Calculated properties

Formula  Symmetry  System  Method  Remark  Surface energy [J m⁻²]
MgCoO2  Pmn21  (100) surface, 4.9 Å film  PET-OMat-S (machine-learned potential)  not the ground state  1.15
Cd2SeTe  P3m1  (11-20) surface, 9.1 Å film  PET-OMat-S (machine-learned potential)  -  0.16